iPrNH2 adsorbed on hydroxylated α-Al2O3(0001), with 15.3 bridging OH per nm², coverage 0.73 per nm², intact
functional: rev-vdW-DF2//r2SCAN+rVV10
remark: not checked against measurements
adsorbate binding energy E_b (more negative = stronger binding): -0.61 eV

PtF2 adsorbed on Si-terminated PtSi(011) (axes b < a < c)
functional: RPBE//rev-vdW-DF2
remark: the same calculation in rev-vdW-DF2 missed its lab check; some starts fell apart, so it may be short-lived
adsorption energy ΔE_ads (exothermic negative): -2.71 eV
E_f [reference phases: Pt(s), HF(g), H2(g)]: 1.16 eV

PH3 adsorption on Si(100)-2×1 with a single H on each atom of every dimer, associative (non-dissociative) adsorption at 0.85 nm⁻²
functional: RPA@PBEsol//r2SCAN+rVV10
remark: not checked against measurements
adsorbate binding energy E_b (more negative = stronger binding): -0.16 eV

SiMe4 adsorbed on chlorinated monoclinic HfO2(-111), with 2.3 terminal Cl and 6.9 bridging Cl per nm², associative (non-dissociative) adsorption at 0.76 nm⁻²
functional: RPBE-D3//r2SCAN+rVV10
remark: not checked against measurements
adsorbate binding energy E_b (more negative = stronger binding): -0.38 eV

SiH2(NEt2)2 adsorbed on bare C54-TiSi2(001), associative (non-dissociative) adsorption at 0.64 nm⁻²
functional: optB88-vdW
remark: not checked against measurements; partly dissociated, with a bond stretched by over 18%; the thin slab distorts; the surface is metastable, as it has a lower form
adsorbate binding energy E_b (more negative = stronger binding): -1.76 eV

adsorbed Ru(PF3)5 on Ru(0001) with preadsorbed O at 7.5 atoms/nm², A = 1.59 nm²
functional: rev-vdW-DF2
remark: this method missed its lab check on clean surfaces
adsorption energy ΔE_ads (exothermic negative): -0.68 eV
adsorption energy penalty vs. the clean surface (positive = weaker binding): -0.18 eV

AlMe2Cl adsorbed on bare β-Ga2O3(010), associative (non-dissociative) adsorption at 0.73 nm⁻²
functional: RPA+rSE@PBEsol//r2SCAN+rVV10
remark: not checked against measurements; counts from the monomer, though the vapour can be largely dimers; the surface is metastable, as it has a lower form; at best metastable, as a reacted form is lower in r2SCAN+rVV10
adsorbate binding energy E_b (more negative = stronger binding): -2.90 eV

CF4 adsorbed on hydroxylated wurtzite ZnO(10-10), with 3.0 terminal OH, 3.0 bridging OH and 3.0 H2O per nm², coverage 0.75 per nm², intact
functional: RPBE-D3//r2SCAN+rVV10
remark: not checked against measurements
adsorbate binding energy E_b (more negative = stronger binding): -0.17 eV

P(OEt)3 adsorbed on α-cristobalite SiO2(101) with 4.9 single silanols per nm², associative (non-dissociative) adsorption at 0.61 nm⁻²
functional: HSE06-D3//r2SCAN+rVV10
remark: the same calculation in r2SCAN+rVV10 missed its lab check
adsorbate binding energy E_b (more negative = stronger binding): -1.08 eV

CH3CH2CH2CH3/MoSi2(110) (tetragonal phase, Mo/Si-terminated)
functional: rev-vdW-DF2
remark: this method missed its lab check
adsorption energy ΔE_ads (exothermic negative): -0.56 eV
formation energy (reference species: CH4(g), H2(g)): 1.40 eV

atomic O adsorbed on fluorinated MgO(111), with 13.1 bridging F per nm², coverage 1.09 per nm²
functional: RPBE-D3//r2SCAN+rVV10
remark: not checked against measurements; a bond of the surface opens
adsorbate binding energy E_b (more negative = stronger binding): -0.48 eV
adsorption energy using one-half the total energy of free O2 as the zero: 2.42 eV

NH2/AlN(10-10), clean surface, associative (non-dissociative) adsorption at 1.08 nm⁻²
functional: RPBE-D3//r2SCAN+rVV10
remark: not checked against measurements
adsorbate binding energy E_b (more negative = stronger binding): -2.55 eV

Co(0001) with adsorbed HCOOH
functional: RPBE//rev-vdW-DF2
remark: the same calculation in rev-vdW-DF2 missed its lab check
adsorption energy ΔE_ads (exothermic negative): -0.04 eV
formation energy (gas-phase references: H2O, CH4, H2): 2.09 eV

WF6 adsorbed at the hydroxylated (111) facet of bixbyite-structured In2O3 bearing 3.4 bridging OH groups per nm², associative (non-dissociative) adsorption at 0.56 nm⁻²
functional: ωB97M-V//r2SCAN+rVV10
remark: not checked against measurements; at best metastable, as a reacted form is lower in r2SCAN+rVV10; a bond of the surface opens
adsorbate binding energy E_b (more negative = stronger binding): -2.07 eV

MoBr3 adsorbed on Mo(110) precovered with 8.0 O per nm², 1.12 nm² cell
functional: r2SCAN+rVV10//rev-vdW-DF2
remark: the same calculation in rev-vdW-DF2 missed its lab check on clean surfaces; the layer rearranges into a higher form than its reference, and a lower one may exist
adsorption energy ΔE_ads (exothermic negative): -4.64 eV

CF4/amorphous InGaZnO4 adsorption system with a bare substrate, associative (non-dissociative) adsorption at 0.86 nm⁻²
functional: RPBE-D3//r2SCAN+rVV10
remark: not checked against measurements; one small patch, and a learned potential made the glass
adsorbate binding energy E_b (more negative = stronger binding): -0.22 eV

Ti(OMe)4 adsorbed on bare Rh(111), associative (non-dissociative) adsorption at 1.01 nm⁻²
functional: rev-vdW-DF2
remark: the same calculation in r2SCAN+rVV10 missed its lab check; counts from the monomer, though the vapour can be largely dimers
adsorbate binding energy E_b (more negative = stronger binding): -1.94 eV

atomic H adsorbed on bare Si0.5Ge0.5(100), with buckled dimers (p(2×2)), coverage 0.82 per nm²
functional: HSE06-D3//r2SCAN+rVV10
remark: the same calculation in r2SCAN+rVV10 missed its lab check; one random arrangement of the alloy
adsorbate binding energy E_b (more negative = stronger binding): -2.98 eV
adsorption energy using one-half the total energy of free H2 as the zero: -0.71 eV

CH3OH* on Si-terminated NiSi2(111)
functional: r2SCAN+rVV10//rev-vdW-DF2
remark: the same calculation in rev-vdW-DF2 missed its lab check
adsorption energy ΔE_ads (exothermic negative): -0.60 eV
formation energy (gas-phase references: CH4, H2O, H2): 0.68 eV

cod adsorbed on Si-terminated IrSi(011) (axes b < a < c), cod: 1,5-cyclooctadiene
functional: RPBE//rev-vdW-DF2
remark: the same calculation in rev-vdW-DF2 missed its lab check
adsorption energy ΔE_ads (exothermic negative): -0.03 eV
formation energy (reference species: CH4(g), H2(g)): 9.27 eV

W(110) with adsorbed WOF
functional: rev-vdW-DF2
remark: this method missed its lab check
adsorption energy ΔE_ads (exothermic negative): -6.38 eV
E_f (vs. W(s), HF(g), H2O(g), H2(g)): -2.27 eV

tBuNHNH2 adsorbed on bare Cu(111), associative (non-dissociative) adsorption at 1.14 nm⁻²
functional: r2SCAN+rVV10
remark: this method missed its lab check
adsorbate binding energy E_b (more negative = stronger binding): -1.37 eV

TiBr4 on β-Si3N4(0001) with surface coverages of 6.0 NH2/nm² and 6.0 NH/nm², associative (non-dissociative) adsorption at 0.67 nm⁻²
functional: RPBE-D3//r2SCAN+rVV10
remark: not checked against measurements
adsorbate binding energy E_b (more negative = stronger binding): -0.86 eV

adsorbed NH3 on fluorinated bixbyite-phase Y2O3(111) with a bridging F density of 3.1 nm⁻², associative (non-dissociative) adsorption at 0.52 nm⁻²
functional: RPA+rSE@PBEsol//r2SCAN+rVV10
remark: not checked against measurements
adsorbate binding energy E_b (more negative = stronger binding): -1.00 eV